Simulation summary

According to PBEsol, Ag3 Au4 In2 (C2/m, No. 12) has a bulk modulus of 127 GPa.

According to PBEsol, MgAlGaO4 (Imma) has a bulk modulus of 184 GPa.

At the PBEsol level, Mo3 Ru5 (P-6m2, No. 187) shows a bulk modulus of 313 GPa.

According to r²SCAN, Ca1 Ir1 Ru1 (Imma, No. 74) has a bulk modulus of 166 GPa.

At the PET-OMat-S (machine-learned potential) level, Ag9 Cu1 (Pmmm, No. 47) shows a bulk modulus of 89 GPa.

At the PBEsol level, In3 Mg3 Pd2 Ru1 (P-62m, No. 189) shows a bulk modulus of 94 GPa.

At the PBEsol level, Cd3 S3 Te1 Zn1 (P3m1, No. 156) shows a bulk modulus of 56 GPa.

According to PBEsol, Fe2 Ni5 Pd1 (I4/mmm, No. 139) has a bulk modulus of 218 GPa.

At the MACE-MPA-0 (machine-learned potential) level, La1 Ni4 Zn2 (I4/mmm, No. 139) shows a bulk modulus of 105 GPa.

According to PET-OMat-S (machine-learned potential), Mg2 Pt1 Sn1 (P63/mmc, No. 194) has a bulk modulus of 86 GPa.

According to PBEsol, Hg2 Mg1 Se1 Te2 (Cm, No. 8) has a bulk modulus of 42 GPa.

At the MACE-MPA-0 (machine-learned potential) level, Rh4 Ru1 V1 (P2/m, No. 10) shows a bulk modulus of 267 GPa.